Calculated properties

Calculations on a free-standing (112) film of 7 cation layers cut from tetragonal (P42/nmc) Hf0.5Zr0.5O2 (indexed on a 3.6 × 3.6 × 5.2 Å cell, Hf and Zr in alternate planes, bare) with r2SCAN+rVV10 (remark: not checked against measurements; it may have no barrier to the lower form; only metastable) yield an average Bader charge per cation in cation layer 7 from the higher-E$_{vac}$ surface of 2.59 e.